Simulation summary

Crystal  Case  Method  Remark  Gain in potential energy (at 66.1 fs) [eV]  Gain in potential energy (at 105 fs) [eV]  Gain in potential energy (at 188.7 fs) [eV]  Gain in potential energy (at 272.4 fs) [eV]  Gain in potential energy (at 353.4 fs) [eV]  Gain in potential energy (at 437.4 fs) [eV]
Si(100)-(2×1), with one F on each dimer atom  one impact of a neutral 35 eV Ar atom, incident along the normal, aimed at a point 0.1 Å from the highest atom, which is F, on a line that passes 0.11 Å from F 1.5 Å above the top and 0.60 Å from Si at the top, slab at 0 K, depths below the host's highest atom, negative above it  r2SCAN molecular dynamics  one trajectory, not a mean  15.02  24.01  22.35  20.15  18.34  15.36